Simulation summary

When NbCuNi (Pma2, no. 28) is calculated with SOGGA, the cell volume per atom is 13 Å^3/atom.